Calculated properties

Crystal, Case, Functional, Remark, Ground-state QTAIM charge of Hf [e], Bader charge of Hf with the core hole (hole charge included) [e]
hydroxylated m-HfO2(-111) with terminal and bridging OH coverages of 2.3 and 2.3 nm⁻², "surface Hf atom (bonded to 7 O; 1.8 Å below the adsorbate-free surface's top heavy atom) beside reacted BuPO3H2 (split into C4H10O3P (on Hf) and H (on O)), coverage 0.76 per nm²", r²SCAN on r²SCAN+rVV10 geometries, other products may be lower, 2.66, 2.81